First-principles data

ordered In$_{0.5}$Ga$_{0.5}$ (P4/mmm) / PBEsol / elastic constant C$_{33}$ 60.12 GPa / elastic constant C$_{44}$ 14.00 GPa / Poisson's ratio (Hill) 0.429 / longitudinal wave velocity of the polycrystalline aggregate 2.934 km/s / aggregate shear-wave velocity V$_S$ 1.032 km/s / Debye temperature (elastic) 125.1 K
SnCdPAs (R3m) / r²SCAN / density of states within about 0.2 eV of the Fermi energy 0.057 states/eV per atom